Task: estimate the r2SCAN result for Ti2TaO2N3 [Cmcm] (temperature: 300).
Answer: maximum directional lattice thermal conductivity at 300 K from the Boltzmann transport equation with r2SCAN 11.27 W/m·K, isotopically pure average lattice thermal conductivity at 300 K (r2SCAN, BTE) 10.20 W/m·K, Γ_4ph/Γ_total of heat-carrying phonons at 300 K (r2SCAN, BTE) 5.6 %, MFP below which phonons contribute 50% of κ_lat at 300 K (r²SCAN, BTE) 80.2 nm, κ_L along a at 300 K (BTE, r2SCAN) 10.78 W/m·K and lattice thermal conductivity along the b axis at 300 K (BTE, r2SCAN) 8.49 W/m·K

Q: What does r2SCAN+rVV10 give for PbSnTe2 [No. 166]?
A: The maximum directional lattice thermal conductivity at 300 K from the Boltzmann transport equation with r2SCAN is 1.15 W/m·K.

Task: estimate the r2SCAN+rVV10 result for CuGaGe2N4 [No. 82] (temperature: 300).
Answer: maximum directional lattice thermal conductivity at 300 K from the Boltzmann transport equation with r2SCAN 26.99 W/m·K, isotopically pure average lattice thermal conductivity at 300 K (r2SCAN, BTE) 24.28 W/m·K, Γ_4ph/Γ_total of heat-carrying phonons at 300 K (r2SCAN, BTE) 12.3 %, MFP below which phonons contribute 50% of κ_lat at 300 K (r²SCAN, BTE) 214.5 nm, κ_L along a at 300 K (BTE, r2SCAN) 21.85 W/m·K and lattice thermal conductivity along the b axis at 300 K (BTE, r2SCAN) 21.85 W/m·K

Q: What does r2SCAN give for ZnAl2SiN4 [Pmc21]?
A: The maximum directional lattice thermal conductivity at 300 K from the Boltzmann transport equation with r2SCAN is 58.39 W/m·K.

Task: estimate the r2SCAN result for AgCu2P7Sn [No. 2].
Answer: maximum directional lattice thermal conductivity at 300 K from the Boltzmann transport equation with r2SCAN 1.99 W/m·K

Task: estimate the r2SCAN result for BiRbSn [No. 20] (temperature: 300).
Answer: maximum directional lattice thermal conductivity at 300 K from the Boltzmann transport equation with r2SCAN 0.28 W/m·K, isotopically pure average lattice thermal conductivity at 300 K (r2SCAN, BTE) 0.27 W/m·K, Γ_4ph/Γ_total of heat-carrying phonons at 300 K (r2SCAN, BTE) 12.0 %, MFP below which phonons contribute 50% of κ_lat at 300 K (r²SCAN, BTE) 16.2 nm, κ_L along a at 300 K (BTE, r2SCAN) 0.27 W/m·K and lattice thermal conductivity along the b axis at 300 K (BTE, r2SCAN) 0.28 W/m·K

Q: What does r2SCAN+rVV10 give for AlAs4GaHgSi [No. 82] (temperature: 300, grain: 50)?
A: The maximum directional lattice thermal conductivity at 300 K from the Boltzmann transport equation with r2SCAN is 7.16 W/m·K, the isotopically pure average lattice thermal conductivity at 300 K (r2SCAN, BTE) is 7.00 W/m·K, the Γ_4ph/Γ_total of heat-carrying phonons at 300 K (r2SCAN, BTE) is 20.2 %, the MFP below which phonons contribute 50% of κ_lat at 300 K (r²SCAN, BTE) is 129.8 nm, the κ_L along a at 300 K (BTE, r2SCAN) is 7.16 W/m·K and the lattice thermal conductivity along the b axis at 300 K (BTE, r2SCAN) is 7.16 W/m·K.

Q: What does r2SCAN+rVV10 give for Cd2HgMg4Sb16Zn [No. 1]?
A: The maximum directional lattice thermal conductivity at 300 K from the Boltzmann transport equation with r2SCAN is 2.73 W/m·K.